Simulation summary

[HSE] double perovskite LiLa2NbO6 (remark: doubtful): mean electron effective mass = 2.16 electron masses
[HSE] CaAgAs2 [P4/nmm] (remark: doubtful: it relaxed to a cell whose proportions differ from the given one's by over 8%): calculated band gap = 0.00 eV